Computed values

trigonal Cd2F6Hg (space group P-3m1), biaxially strained by +3% in the (0001) plane
functional: GW (G0W0@PBE)
calculated band-gap energy: 3.96 eV

cubic O3PbTi (space group Pm-3m), pressurized to 5 GPa
functional: HSEsol
calculated band-gap energy: 2.61 eV

trigonal AlBN2 (space group P3m1)
functional: r²SCAN
calculated band-gap energy: 4.88 eV

trigonal MoSe6Te2W3 (space group P3m1), biaxially strained by +0.75% in the (0001) plane
functional: HSE06@PBE
calculated band-gap energy: 0.97 eV

tetragonal NbO4Ti (space group P-4m2), pressurized to 1.5 GPa
functional: r²SCAN
calculated band-gap energy: 0.00 eV

orthorhombic NbO7Y3 (space group Cmmm)
functional: PBE
calculated band-gap energy: 2.73 eV

cubic perovskite CsI3Sn, under uniaxial strain of -1% in the [001] direction
functional: LDA
calculated band-gap energy: 0.30 eV

tetragonal Li2O6SnW (space group P4/m), pressurized to 10 GPa
functional: GW (G0W0@PBEsol)
calculated band-gap energy: 4.13 eV

6H-CSi, P63mc configuration 2 prior to optimization
functional: WC
calculated band-gap energy: 1.95 eV
experiment: band gap 3.0 eV (6H, 300 K)

rhombohedral AsF6Rb (space group R-3)
functional: PBE0
calculated band-gap energy: 8.08 eV

trigonal SSe2Te3Zn6 (space group P3m1)
functional: B3LYP
calculated band-gap energy: 1.66 eV

tetragonal HfO3Sr (space group I4/mcm)
functional: HSE06@PBE
calculated band-gap energy: 5.95 eV
experiment: HfO3Sr (cubic perovskite, Pm-3m): band gap 6.1 eV

orthorhombic Hf3O8Sn (space group Cmmm)
functional: SCAN
calculated band-gap energy: 2.64 eV

LiBiSn2O6 (space group R3), at 2 GPa
functional: HSE06@PBE
calculated band-gap energy: 3.13 eV

tetragonal CdMg2O4Zn (space group P4/mmm), under uniaxial strain of -2% in the [110] direction
functional: HSE06@PBE
calculated band-gap energy: 1.67 eV

orthorhombic CdMg2O3 (space group Immm)
functional: PBE
calculated band-gap energy: 1.77 eV